First-principles data

crystal; case; method; remark; result
aqueous cleavage of the Ti-N bond of Ti(OOH)(OH)2-NHTi(OH)3 (a cluster model of titanium nitride in peroxide) by HO2⁻ (keeping its O-O bond); 3 additional explicit water molecules, 1 M etchant, pathway in which the metal first binds the incoming group; LC-ωPBE-D3(BJ)/SMD//B3LYP-D4; "this method missed its lab check; no saddle was found, so a constrained structure stands in for it; includes the metal's uptake of water; the metal may hold too few waters; forms with a further bridge, which can be much lower, were left out"; ΔG‡(TS1) vs. separated reactants (Ti–O formation, 25 °C) -32.0 kJ/mol
cleavage of the Ge–Ge bond in the Ge cluster model GeH₂(OH)-GeH₃ by aqueous HF₂⁻; 3 extra explicit H2O, [etchant] = 1 M, direct route, no adduct; PBE0-D3(BJ)/SMD//B3LYP-D4; "this method missed its lab check; the vibrations don't confirm a saddle"; Gibbs energy at 25 °C of transition state 1 (Ge–F formation with Ge–Ge scission) with respect to the infinitely separated reactants 129.1 kJ/mol
aqueous cleavage of the Si-O bond of Si(OH)3-OAl(OH)3⁻ (a cluster model of a silicate of Al) by acid hydrolysis with H3O⁺; associative attack at 1 molar etchant, with 3 more water molecules included explicitly; LC-ωPBE-D3(BJ)/SMD//B3LYP-D4; "this method missed its lab check; in ωB97M-V/SMD it lies below a neighboring minimum, so is no barrier from that side; includes the metal's uptake of water; the metal may hold too few waters; forms with a further bridge, which can be much lower, were left out"; "Gibbs free energy difference ΔG at 25 °C of transition state 1 (Si-O formation accompanied by H transfer) with respect to the sum of the isolated reactants 46.7 kJ/mol; G(TS3, Si-O breaking + H transfer) − G(separated reactants) at 25 °C 49.7 kJ/mol"
wet-etch step in which aqueous HF₂⁻ breaks the Ge-Sn bond of the GeSn cluster model GeH₂(OH)-SnH₃; 3 extra explicit H2O, [etchant] = 1 M, direct route, no adduct; LC-ωPBE-D3(BJ)/SMD//B3LYP-D4; "this method missed its lab check; no saddle was found, so a constrained structure stands in for it"; G(TS1) − G(separated reactants) for Ge-F formation and Ge-Sn cleavage at 25 °C 121.2 kJ/mol
Ge-O bond-breaking step in wet etching of GeO₂ (modeled by the GeCl₃-OGeH₃ cluster) by liquid water; model with 3 extra explicit waters, reacting associatively in pure water; ωB97M-V/SMD//B3LYP-D4; "this method missed its lab check; the vibrations don't confirm a saddle"; "ΔG‡(TS1) vs. separated reactants (Ge–O formation, 25 °C) 34.4 kJ/mol; Gibbs free energy of the fourth transition state (Ge-O bond cleavage) relative to the separated reactants at 25 °C 39.3 kJ/mol"
the aqueous cleavage of the Si-Cl bond of Si(SiH3)3-Cl (a cluster model of silicon after a halogen's etch) by water (helped by NH3); 3 further explicit waters, etchant at 1 mol/L, associative path; PBE0-D3(BJ)/SMD//B3LYP-D4; "this method missed its lab check; no saddle was found, so a constrained structure stands in for it"; ΔG‡(TS1) vs. separated reactants (Si–O formation, 25 °C) 32.1 kJ/mol
aqueous Si–N cleavage of the Si(NH₂)F₂-N(SiH₃)₂ cluster model of SiN_x with water as the reactant and H₃PO₄ as the promoter; associative attack at 1 molar etchant, with 3 more water molecules included explicitly; ωB97M-V/C-PCM//B3LYP-D4; "this method missed its lab check; in ωB97M-V/SMD it lies below a neighboring minimum, so is no barrier from that side"; "ΔG‡(TS1) vs. separated reactants (Si–O formation, 25 °C) 36.5 kJ/mol; free energy of the hydrogen-transfer transition state TS2 with respect to the isolated reactants at 25 °C 11.7 kJ/mol"
aqueous GeF₃-OGe(OH)₃ + HF + H₃O⁺ reaction (Ge–O cleavage, GeO₂ cluster model); associative mechanism, 3 additional explicit waters, preformed etchant complex at 1 mol/L; PBE0-D3(BJ)/SMD//B3LYP-D4; "this method missed its lab check; in ωB97M-V/SMD it lies below a neighboring minimum, so is no barrier from that side"; "ΔG‡(TS1) vs. separated reactants (Ge–O formation, 25 °C) 25.3 kJ/mol; Gibbs energy ΔG of transition state 3 (hydrogen transfer step) with respect to infinitely separated reactants at 25 °C -35.0 kJ/mol"